We ran an NMR calculation (GIPAW in PBEsol) on tetragonal LiBeP (P4/nmm) (element: P) and found that its largest span of ³¹P's shielding is 110 ppm.

When monoclinic Be2PH (P21/m) (element: P) is calculated with an NMR calculation (GIPAW in r2SCAN-L), the largest span of ³¹P's shielding is 295 ppm.